Computed values

A Zn atom (bonded to 4 O; 2.56 Å from the defect) at interstitial H (charge -1; as a hydroxyl; nearest metals In at 2.5 Å, Zn at 2.6 Å, In at 2.6 Å, Ga at 2.8 Å and Zn at 2.8 Å) in amorphous phase of InGaZnO$_4$ (3 K/ps quench) was studied in LAK on r²SCAN geometries (remark: such values missed their lab check; a learned potential made the glass; it may ionize in a larger cell; metals trap two of the electrons, and in HSE06 such forms are almost never as stable as charge +1), where its ⁶⁷Zn quadrupolar coupling constant C_Q equals -13.1 MHz.